DFT results

| compound | system | theory | remark | result |
|---|---|---|---|---|
| amorphous InGaZnO4 of low density (5.24 g/cm³) | Ga atom (bonded to 4 O at 1.81 to 1.88 Å) (the 3rd highest in coupling of 4 such), defect-free, quenched sample 3 | r2SCAN | such values missed their lab check; a learned potential made the glass | ⁷¹Ga quadrupolar coupling constant C_Q -11.8 MHz; electric field gradient asymmetry parameter 0.82 |
| a-InGaZnO (In:Ga:Zn = 1:3:6) | Ga atom (bonded to 4 O; 3.74 Å from the defect) at an O vacancy (charge +2; the missing O was bonded to 1 Ga and 2 Zn; nearest metals Ga at 1.8 Å, Zn at 2.6 Å, Zn at 3.0 Å, Zn at 3.3 Å and Zn at 3.5 Å) | LAK on r2SCAN geometries | such values missed their lab check; a learned potential made the glass; includes a lasting rearrangement of the glass; the sign means little, as η is near 1 | ⁷¹Ga quadrupolar coupling constant C_Q 13.9 MHz |
| Ga$_{2}$O$_{3}$ (amorphous) | Ga atom (bonded to 5 O; 3.60 Å from the defect) at interstitial H (charge +1; as a hydroxyl; nearest metals Ga at 2.5 Å, Ga at 2.6 Å, Ga at 2.6 Å, Ga at 3.2 Å and Ga at 3.3 Å) | r2SCAN | such values missed their lab check; a learned potential made the glass | ⁷¹Ga quadrupolar coupling constant C_Q 20.6 MHz; electric field gradient asymmetry parameter 0.08 |
| a-InGaZnO (In:Ga:Zn = 4:2:3) | Ga atom (bonded to 4 O; to 5 O without the defect; 2.40 Å from the defect) at an O vacancy (charge +2; the missing O was bonded to 1 In, 2 Ga and 1 Zn; nearest metals In at 2.2 Å, Ga at 2.2 Å, Ga at 2.4 Å, Zn at 3.1 Å and Ga at 3.2 Å) | HSE06 on r2SCAN geometries | such values missed their lab check; a learned potential made the glass; the structure isn't a minimum in HSE06 | ⁷¹Ga quadrupolar coupling constant C_Q 21.7 MHz |
| amorphous In-Ga-Zn oxide (In:Ga:Zn = 2:1:1) | Ga atom (bonded to 4 O; 3.68 Å from the defect) at interstitial H (charge -1; as H on metal; nearest metals Ga at 1.6 Å, In at 2.1 Å, Ga at 2.9 Å, Ga at 3.3 Å and Ga at 3.7 Å) | r2SCAN | such values missed their lab check; a learned potential made the glass; usually not the lowest form at this charge; includes a lasting rearrangement of the glass; the sign means little, as η is near 1 | ⁷¹Ga quadrupolar coupling constant C_Q -13.9 MHz; electric field gradient asymmetry parameter 0.97 |
| amorphous In-Ga oxide (In:Ga = 3:1) | Ga atom (bonded to 5 O at 1.81 to 2.12 Å), defect-free, quenched sample 1 | HSE06 on r2SCAN geometries | such values missed their lab check; a learned potential made the glass; the sign means little, as η is near 1 | ⁷¹Ga quadrupolar coupling constant C_Q -20.1 MHz |
| amorphous Ga-Zn oxide (Ga:Zn = 2:1) | Ga atom (bonded to 4 O; 3.41 Å from the defect) at interstitial H (charge +1; as a hydroxyl; nearest metals Zn at 2.2 Å, Zn at 2.4 Å, Zn at 2.5 Å, Ga at 2.7 Å and Zn at 2.9 Å) | LAK on r2SCAN geometries | such values missed their lab check; a learned potential made the glass | ⁷¹Ga quadrupolar coupling constant C_Q -14.7 MHz |
| a-InGaO (In:Ga = 1:1) | Ga atom (bonded to 5 O at 1.82 to 2.13 Å), defect-free, quenched sample 1 | r2SCAN with semicore states | such values missed their lab check; a learned potential made the glass | ⁷¹Ga quadrupolar coupling constant C_Q 18.3 MHz |
| amorphous In-Ga oxide (In:Ga = 1:5) | Ga atom (bonded to 5 O at 1.82 to 2.13 Å), defect-free, quenched sample 1 | LAK on r2SCAN geometries | such values missed their lab check; a learned potential made the glass | ⁷¹Ga quadrupolar coupling constant C_Q 13.4 MHz |
| amorphous Ga-Zn oxide (Ga:Zn = 5:1) | Ga atom (bonded to 4 O; 3.20 Å from the defect) at interstitial H (charge -1; as a hydroxyl; nearest metals Ga at 2.5 Å, Ga at 2.6 Å, Ga at 2.6 Å, Ga at 2.7 Å and Ga at 2.8 Å) | LAK on r2SCAN geometries | such values missed their lab check; a learned potential made the glass; metals trap two of the electrons, and in HSE06 such forms are almost never as stable as charge +1 | ⁷¹Ga quadrupolar coupling constant C_Q 15.5 MHz |
| a-InGaZnO (In:Ga:Zn = 1:3:2) | Ga atom (bonded to 4 O; 3.32 Å from the defect) at interstitial H (charge -1; as a hydroxyl; nearest metals Ga at 2.3 Å, Zn at 2.6 Å, Ga at 2.7 Å, Zn at 2.9 Å and Zn at 3.3 Å) | HSE06 on r2SCAN geometries | such values missed their lab check; a learned potential made the glass; metals trap two of the electrons, and in HSE06 such forms are almost never as stable as charge +1 | ⁷¹Ga quadrupolar coupling constant C_Q 12.3 MHz |
| a-InGaZnO (In:Ga:Zn = 3:1:2) | Ga atom (bonded to 4 O; 2.88 Å from the defect) at interstitial H (charge +1; as a hydroxyl; nearest metals Zn at 2.3 Å, Ga at 2.4 Å, Zn at 2.7 Å, In at 2.8 Å and Ga at 2.9 Å) | LAK on r2SCAN geometries | such values missed their lab check; a learned potential made the glass; the sign means little, as η is near 1 | ⁷¹Ga quadrupolar coupling constant C_Q 12.1 MHz |
| a-InGaZnO (In:Ga:Zn = 3:2:1) | Ga atom (bonded to 5 O at 1.88 to 2.04 Å), defect-free, quenched sample 2 | HSE06 on r2SCAN geometries | such values missed their lab check; a learned potential made the glass | ⁷¹Ga quadrupolar coupling constant C_Q -7.7 MHz |
| a-InGaZnO (In:Ga:Zn = 1:2:1) | Ga atom (bonded to 4 O; 3.33 Å from the defect) at an O vacancy (charge 0; the missing O was bonded to 2 Ga and 1 Zn; nearest metals Zn at 1.6 Å, Ga at 1.6 Å, Ga at 1.6 Å, Ga at 3.1 Å and Ga at 3.3 Å) | HSE06 on r2SCAN geometries | such values missed their lab check; a learned potential made the glass | ⁷¹Ga quadrupolar coupling constant C_Q -8.3 MHz |